## HfRhGa₅ [P4/mmm]
r2SCAN results
formation energy: -0.5 eV atom⁻¹

## LuTaO₄ (lutetium tantalate) [P4/nbm]
r²SCANh results
theoretical VBM–CBM gap: 5.6 eV